trigonal Li2ZnS2 (P3m1) by DFT (r2SCAN) → ρ 2.88 g/cm³, energy relative to competing phases 42 meV per atom, energy of cohesion 3.36 eV per atom